{"formula": "ordered Ga₀.₂₅Al₀.₇₅P", "sg": "P4̄3m, #215", "case": "substitutional C impurity at the Al site, an ordered alloy", "xc": "r2SCAN", "C–P nearest-neighbour bond length for charge +1 [angstrom]": 1.98, "magnitude of the C displacement from its lattice site for defect charge +1 [angstrom]": 0.02, "C–P nearest-neighbour bond length for charge 0 [angstrom]": 1.88, "magnitude of the C displacement from its lattice site for defect charge 0 [angstrom]": 0.46, "C–P nearest-neighbour bond length for charge -1 [angstrom]": 1.83, "magnitude of the C displacement from its lattice site for defect charge -1 [angstrom]": 0.82}